Simulation summary

NaLaSiO₄ in Pnma, no. 62 | r2SCAN | distance to the next valence band: 0.00 eV
Zr6Ru7Ga16 in Fm-3m | r2SCAN | unscreened plasma energy of free electrons: 2.35 eV | lowest plasmon: 17.91 eV | plasmonic quality −ε1/ε2 at 633 nm: 0.22 | sunlight absorbed by an opaque piece: 40 % | daylight through a 10 nm film: 29 % | mean interband ε2 from 800 to 2500 nm: 56
CaMgPtGa in Amm2, no. 38 | r2SCAN | interband ε2 (0.5 eV): 81 | interband ε2 (0.75 eV): 75 | interband ε2 (1 eV): 38 | interband ε2 (1.25 eV): 25 | interband ε2 (1.5 eV): 16 | interband ε2 (2 eV): 12
RbK2Au3As2 in R-3m | HSE06 | theoretical least direct gap: 1.44 eV | theoretical band gap with spin-orbit coupling: 1.17 eV | theoretical least direct gap with spin-orbit coupling: 1.17 eV